## Zn$_3$Sc$_2$N$_4$ (space group P$\bar{3}$m1)
DFT (r2SCAN) results
density: 5.52 g/cm³
energy above competing phases: 17 meV/atom
cohesive energy: 4.48 eV/atom

## AlSn$_3$Sb$_3$ (space group R3m)
r²SCAN+rVV10 results
density: 5.67 g/cm³
energy above competing phases: 108 meV/atom
cohesive energy: 3.19 eV/atom
states at Fermi level: 0.33 per eV per atom

## CuNiPtO4 (space group P4122)
r²SCAN+U results
density: 8.43 g/cm³
states at Fermi level: 0.086 per eV per atom

## ZrO(NO$_3$)$_2$ (space group P$\bar{1}$)
r²SCAN+rVV10 results
density: 3.24 g/cm³
energy above competing phases: 7 meV/atom
cohesive energy: 4.86 eV/atom

## NaSrSb (space group P-62m)
r²SCAN+rVV10 results
density: 4.09 g/cm³
energy above competing phases: -79 meV/atom
cohesive energy: 2.99 eV/atom

## Cu$_3$GaO$_6$ (space group C2/m)
DFT (r2SCAN) results
density: 5.35 g/cm³
cohesive energy: 3.97 eV/atom

## AlCO$_4$ (space group P$\bar{1}$)
r²SCAN+rVV10 results
density: 2.37 g/cm³
energy above competing phases: 79 meV/atom
cohesive energy: 5.83 eV/atom

## La$_4$SbO$_4$I (space group Cmmm)
r²SCAN+D4 results
density: 6.39 g/cm³
energy above competing phases: -50 meV/atom

## CaNi$_2$SiH (space group Cmcm)
DFT (r2SCAN) results
density: 4.93 g/cm³
energy above competing phases: 2 meV/atom
cohesive energy: 4.27 eV/atom
states at Fermi level: 0.30 per eV per atom

## MgAl4V3B4O16 (space group Pm)
r²SCAN+U results
density: 3.87 g/cm³
energy above competing phases: 8 meV/atom

## Ir$_2$SiO$_7$ (space group C2/c)
r²SCAN+rVV10 results
density: 9.13 g/cm³
energy above competing phases: 117 meV/atom
cohesive energy: 5.39 eV/atom
states at Fermi level: 0.20 per eV per atom

## Cs2NaMo3O9F3 (space group R3)
r²SCAN+rVV10 results
density: 4.46 g/cm³
energy above competing phases: -11 meV/atom
cohesive energy: 5.18 eV/atom

## Ni$_2$Ge$_3$O$_8$ (space group R$\bar{3}$m)
r²SCAN+U results
density: 5.48 g/cm³

## Nb$_2$N (space group Pnnm)
DFT (r2SCAN) results
density: 8.22 g/cm³
cohesive energy: 6.90 eV/atom
states at Fermi level: 0.455 per eV per atom
experiment: Nb2N (hexagonal, P63/mmc): density = 8.33 g/cm³

## BaY$_2$WTe$_6$ (space group P2$_1$/m)
r²SCAN+rVV10 results
density: 6.42 g/cm³
energy above competing phases: 93 meV/atom
cohesive energy: 4.67 eV/atom

## TiMoAl$_6$ (space group Cmmm)
DFT (r2SCAN) results
density: 4.19 g/cm³
cohesive energy: 4.39 eV/atom
states at Fermi level: 0.216 per eV per atom

## MnFeSn (space group Pnma)
DFT (r2SCAN) results
density: 7.83 g/cm³
energy above competing phases: 139 meV/atom
cohesive energy: 3.61 eV/atom
states at Fermi level: 0.57 per eV per atom

## CrNb9O7 (space group P4/mmm)
DFT (r2SCAN) results
density: 7.45 g/cm³
cohesive energy: 6.55 eV/atom
states at Fermi level: 0.284 per eV per atom

## BaGe$_2$P$_2$ (space group P4$_2$mc)
DFT (r2SCAN) results
density: 4.57 g/cm³
energy above competing phases: -21 meV/atom
cohesive energy: 3.94 eV/atom
experiment: density = 4.6 g/cm³ (single crystal, measured density)

## In3P2 (space group Cmc21)
r²SCAN+rVV10 results
density: 5.22 g/cm³
energy above competing phases: 17 meV/atom
cohesive energy: 3.27 eV/atom
states at Fermi level: 0.10 per eV per atom

## TiSn2As4 (space group P-3m1)
r²SCAN+rVV10 results
density: 5.59 g/cm³
energy above competing phases: 196 meV/atom
cohesive energy: 3.61 eV/atom
states at Fermi level: 0.29 per eV per atom

## Lu2Co3Ru (space group P63/mmc), no spin
DFT (r2SCAN) results
density: 11.84 g/cm³
cohesive energy: 5.01 eV/atom
states at Fermi level: 1.043 per eV per atom

## IrO$_2$ (space group P4$_2$/mnm)
DFT-PBEsol results
density: 11.81 g/cm³
energy above competing phases: -191 meV/atom
states at Fermi level: 0.46 per eV per atom
experiment: density = 11.66 g/cm³ (tetragonal)

## CmCoGa (space group P-62m)
DFT (r2SCAN) results
density: 11.49 g/cm³
energy above competing phases: 99 meV/atom
cohesive energy: 4.08 eV/atom
states at Fermi level: 0.89 per eV per atom